DFT results

Ba₂RuCrO₆ (space group No. 139) by PBE+U -> enthalpy of formation -2.5 eV per atom
Al₃BP₄ (space group No. 160), in the unit cell of Al₃BAs₄ by SCAN -> orientationally averaged effective hole mass (harmonic average) 0.305 mₑ
W3MoSe5Te3 (space group Pm), +5.4% shear strain between [010] and [001] by PBE -> theoretical electronic band gap 0.7 eV
HgCd₃S₂Te₂ (space group No. 156), in the unit cell of HgZn₃S₂Te₂ by PBEsol -> average nearest-neighbor distance 2.491 Å, mean Cd-site bond distance (CN = 4) 2.564 Å
In2AlGaO6 (space group Cm), -0.75% biaxial strain in the (001) plane by PBEsol -> unit cell dimension a 12.83 Å, lattice parameter b 3.178 Å, c-axis length 6.000 Å, mass per unit volume 5.847 g cm⁻³, average nearest-neighbor distance 1.871 Å, minimum distance from O to its nearest neighbors 1.765 Å
NaLiNb₂O₆ (space group No. 146) by r2SCAN -> theoretical electronic band gap 4.4 eV
CdCl2-type NiCl₂ by LDA -> minimum optical phonon frequency ω_min at the Γ point (imaginary modes negative) 185.8 1/cm
CrFeNiZn (space group P4mm) by r2SCAN -> N(E) within ~0.2 eV of E_F 0.668 states/eV per atom, average v_F 2.830 10⁵ m/s, spin polarisation of the electronic states near the Fermi level -39.57 %, maximum atom-resolved spin moment 3.299 μ_B
cubic SrMnO₃, in the unit cell of SrVO₃ by BLYP (remark: doubtful) -> N(E) within ~0.2 eV of E_F 0.307 states/eV per atom, spin polarisation of the electronic states near the Fermi level 68.24 %
LuIn2GaO6 (space group P-6m2) by rVV10 -> electron band mass 0.19 mₑ
4H-SiC (space group No. 186), biaxial ε_∥ = +1.5%, (0001) plane by CHGNet 0.3.0+D3(BJ) (machine-learned potential) -> elastic strain energy 4.789 meV atom⁻¹, average in-plane stress (tensile positive) 4.931 GPa
CoAs₂ (space group No. 14), +4.5% shear, axes [010] and [001] by r2SCANh (remark: doubtful: the step to a band edge, which was taken from another method's bands, may not hold here) -> theoretical minimum direct band gap 0.770 eV [measured: unstrained CoAs2 (P21/c): band gap = 0.35 eV (thermal gap, approximate)]
LaAl2GaO6 (space group R3), on the lattice of InAl2GaO6 by PBEsol -> average nearest-neighbor distance 1.926 Å, mean La-site bond distance (CN = 6) 2.469 Å
LuYZrTa (space group No. 25), biaxial ε_∥ = -2.25%, (001) plane by r2SCAN -> unit cell dimension a 3.180 Å, lattice parameter b 5.030 Å, c-axis length 6.028 Å, mass per unit volume 9.230 g cm⁻³, average nearest-neighbor distance 3.049 Å, minimum distance from Y to its nearest neighbors 3.165 Å
Rb₂ScTa₂O₈ (space group No. 123), in the unit cell of Cs₂ScTa₂O₈ by PBE -> theoretical electronic band gap 0.0 eV
InGaAlSb₃ (space group No. 156), uniaxial strain ε = +1% along [11̄00] by PBEsol -> elastic strain energy 0.426 meV atom⁻¹, longitudinal stress in uniaxial tension (+) or compression (−) 0.586 GPa
Zn2GaIn3O8 (space group R-3m) by MACE-MPA-0 (machine-learned potential) -> C44 55.20 GPa, VRH Poisson's ratio 0.314, longitudinal sound velocity v_l (polycrystalline) 5.860 km/s, transverse elastic wave velocity in the polycrystal 3.054 km/s, Debye temperature from elastic constants 437.1 K
HgZn3S4 (space group P3m1), +1.5% biaxial strain in the (0001) plane by PBE -> volume per atom 22 Å3/atom
ZrPtS4, sheet by PET-OMat-S (machine-learned potential) -> minimum optical phonon frequency ω_min at the Γ point (imaginary modes negative) -98.44 1/cm
ScHf₃Al₁₂ (space group No. 99), uniaxial strain ε = -3% along [001] by PBE -> unit cell dimension a 4.034 Å, c-axis length 16.67 Å, mass per unit volume 5.535 g cm⁻³, average nearest-neighbor distance 2.837 Å, minimum distance from Sc to its nearest neighbors 2.824 Å, maximum first-shell Sc–neighbour separation r_max 2.971 Å
Cd₂AsCl (space group No. 166) by PBEsol -> N(E) within ~0.2 eV of E_F 0.212 states/eV per atom, average v_F 5.678 10⁵ m/s
Ru3Rh2 (space group C2/m), +6.75% shear strain between [001] and [010] by PBE -> N(E) within ~0.2 eV of E_F 1.026 states/eV per atom, elastic strain energy 27.64 meV atom⁻¹, tangential stress 9.445 GPa
Pm (space group No. 225) by optB88-vdW -> compression modulus 43 GPa [measured: Pm (P63/mmc): bulk modulus = 38 GPa (298 K)]
HfVO4 (space group Pc) by SevenNet-0 (machine-learned potential) (remark: without LO-TO splitting) -> maximum zone-center phonon frequency (no LO-TO splitting) 725 1/cm